{"formula": "pristine TiN (100) facet", "case": "Cl atom (in Cl3Hf; bonded to Hf, and to Ti of the surface; one of 3 alike) of the adsorbed product of the step HfCl4 → HfCl3* + Cl*, coverage 0.86 per nm²", "xc": "PBEsol ΔSCF on r2SCAN+rVV10 geometries", "remark": "its lab check passed, but had no case like this; the program warned about the relaxation's electronic state; the product may have lower forms", "Cl 2p3/2 core-level binding energy relative to EF (calibrated against one experimental peak) [eV]": 199.83}
{"formula": "gas-phase reaction WO2Me2 → WO2Me + Me", "xc": "ωB97M(2)//PBE0-D3(BJ)", "bond dissociation enthalpy, ΔH_298 [kJ mol⁻¹]": 346.9}
{"formula": "c-indium(III) oxide", "case": "N_O–V_In pair, charge +4, C1 symmetry", "xc": "RPBE at r2SCAN's lattice", "remark": "further local modes may be missing", "mean separation of the defect's nitrogen atom from 2 neighbouring oxygen atoms [Å]": 1.245}
{"formula": "O in place of one Ni atom in the top plane of the ferromagnetic Ni(100) surface", "case": "O relaxes off the site", "xc": "RPBE on rescaled rev-vdW-DF2 geometries", "remark": "the same calculation in rev-vdW-DF2 missed its lab check on pure metals", "substitution energy E_sub with μ_O = E(H2O) − E(H2) in the gas phase and μ_Ni from FM bulk Ni [eV]": 0.47, "solute segregation energy (zero at the corresponding site 5.2 Å deep, negative where this site is more stable) [eV]": -2.83}